Simulation summary

Formula	Case	Theory	Remark	Length of the newly formed Sn-Si bond in the product [Å]	Length of the newly formed Cl-Si bond in the product [Å]
otherwise H-terminated Si(001)-(2×1) with rebonded SB steps	reaction SnCl4(g) → SnCl3* + Cl* (dissociative adsorption) at the two atoms of the upper terrace's last dimer (bare Si and bare Si), 4.73 nm² supercell	r2SCAN+rVV10	a bare dimer is flat rather than buckled in some state	2.57	2.08